r²SCAN predicts that PdYGe (Imm2) has a shear modulus of 52 GPa and a Young's modulus of 133 GPa.
r²SCAN gives the InPd2Ho2 (210) surface (P4/mbm) a work function of 4.0 eV.
r²SCAN predicts that ScMnBi2O6 (C2/c) has an elongation of the equilibrium shape of 1.13, a flatness of the equilibrium shape of 1, a share of the equilibrium shape on its main form of face of 39 %, a mean surface energy of the equilibrium shape of 0.90 J/m², a formation energy of a 5 nm particle of -2.005 eV per atom and a sphericity of the equilibrium shape of 0.928.
r²SCAN gives the magnesium iodate (10-1) surface (P21) a surface energy of 0.6 J/m².
HSE06 gives Sr3Ga3Ge2NbO14 (P321) a computed least direct gap of 5.23 eV.
r²SCAN predicts that Hf3Ni7 (P-1) has a formation energy of -0.5 eV per atom.
r2SCAN+D4 predicts that Te2O3F2 (P-1) has a shear modulus of 23 GPa and a Young's modulus of 54 GPa.
G0W0 with spin-orbit coupling predicts that Ba6Rb2Sb5HO (I4/mcm) has a computed band gap of 1.8 eV.
r2SCAN+rVV10 predicts that the cubic perovskite lanthanum titanium trioxide (110) surface has a surface energy of 1.4 J/m².
r2SCAN, against HSE06's band edges predicts that magnesium on the aluminum site (Mg_Al) in AlZnPS (R3m) has a defect's acceptor level, above the valence-band top of 0.65 eV and a defect's deepest level, from the nearer band edge of 0.65 eV.
r2SCAN+rVV10 predicts that Er8Eu7BaTe16 (R-3m) (remark: 4f moments left out; the magnetic order is undecided) has a net magnetic moment of 0.2 μB per atom.
GGA-PBEsol predicts that Hf4C3 (R-3m) has a bulk modulus of 186 GPa.
the study of doping limits (r2SCAN+rVV10, against HSE06's band edges) gives AlHg2CuS4 (I-4) a n-type doping limit below the conduction-band bottom of 0.19 eV, a p-type doping limit above the valence-band top of 0.32 eV and a lower doping limit of 0.19 eV.
r2SCAN+rVV10 predicts that BiGa8As7 (F-43m) has a net magnetic moment of 0.0 μB per atom.
r²SCAN predicts that Cd2IrY (Cmcm) has a volume of 21 Å³ per atom.
r²SCAN gives YTaP2O12S (Cc) a volume of 15 Å³ per atom.
r²SCAN gives Nb8Cu2O21 (C2/m) a shear modulus of 87 GPa and a Young's modulus of 231 GPa.
HSE06 gives NbCu2AgSe4 (P-42m) a computed band gap of 2.1 eV.
HSE06+TS (on r2SCAN+rVV10's structures, with its gain from restacking) gives Sn2SrO3 (Pcca) (scheme: MBD-FI, parts: layers) an exfoliation energy in HSE06+TS of 24.0 meV/Å².
r²SCAN predicts that the Au2Ni4Si7 (20-1) surface (C2/m) (spin polarization neglected) has a surface energy of 1.5 J/m².
r²SCAN gives Al3Nb5 (I4/mcm) a volume of 17 Å³ per atom.
Experimentally, Ba2Si5N8 (Pmn21) has an optical gap of 4.0 eV (reflection spectrum) and an optical gap of 3.98 eV (approximate). HSE06 predicts that Ba2Si5N8 (Pmn21) has a computed least direct gap of 4.16 eV, a computed band gap with spin-orbit coupling of 4.16 eV, a density of 4.65 g/cm³ and an energy above competing phases of -18 meV/atom.
an optimally tuned hybrid (PBE-based, with a spin-orbit correction) predicts that perovskite lanthanum lutetium oxide has a computed excess of the least direct gap over the band gap, by the optimally tuned hybrid of 0.02 eV.
RPBE predicts that the AlNaTe2 (110) surface (I-42d) has an adsorption energy of H by RPBE of 0.82 eV.